GeNiPtSi (#31) by PBEsol => distance from Ni to its farthest first-shell neighbor 3.012 Å
Ni3Ru7 (#38) by PBE => distance from Ni to its farthest first-shell neighbor 2.690 Å
Ge3Ni3PdSi (#6), ε_[100] = +3.6%, uniaxial by LDA => distance from Ni to its farthest first-shell neighbor 2.915 Å, average strain perpendicular to the loading direction -1.437 %
IrNiPt2Si4 (#6), ε_biax = -1.5% in the (001) plane by PBEsol => distance from Ni to its farthest first-shell neighbor 2.886 Å, (001) out-of-plane strain 1.395 %